bare Mo(110) versus 4H-SiC(0001), with one H on each top Si atom, initial uptake of MoO2Cl2 after the inhibitor (dimethylamino)trimethylsilane (100 Pa; a full layer wherever it stays), precursor supplied at 10 Pa
functional: transition-state theory on optB88-vdW//r2SCAN+rVV10 (no better than guessing on published processes)
remark: r2SCAN+rVV10 missed its lab check on sticking probabilities; first steps on ideal surfaces, not a film's selectivity; the limits are for a further step that takes 1 s or no time; this approach missed its lab check on selectivity; uptake on Mo(110) may be too high
lower limit of log10 of the uptake rate on Mo(110) over that on H-terminated SiC (400 °C): 11.0
lower limit of log10 of the uptake rate on Mo(110) over that on H-terminated SiC (550 °C): 9.8
upper limit of log10 of the uptake rate on Mo(110) over that on H-terminated SiC (400 °C): 12.5
upper limit of log10 of the uptake rate on Mo(110) over that on H-terminated SiC (550 °C): 13.3